r²SCAN run on Ta₂Se₃ [C2/m] finished: volume magnetization μ_0M = 0.014 T, spin polarization at E_F = 12 %
r2SCAN+rVV10 shifted to the HSE06 gap run on KZnPuS₃ [Cmcm] finished: refractive index n along [100] at λ = 589 nm = 2.42, refractive index at 589 nm for light polarized along b = 2.11, n (E ∥ c, λ = 589 nm) = 2.31
r²SCAN run on Sr2Ag3 [Immm] finished: ρλ product along the least favorable axis = 29.0 ×10⁻¹⁶ Ω m²
r²SCAN run on Ta8W [I4/mmm] finished: Ta 5d electron count per atom (filled states) = 4.0, normalized first moment of the occupied Ta 5d projected density of states about E_F = -1.78 eV, W 5d electron count per atom (filled states) = 5.0, normalized first moment of the occupied W 5d projected density of states about E_F = -1.98 eV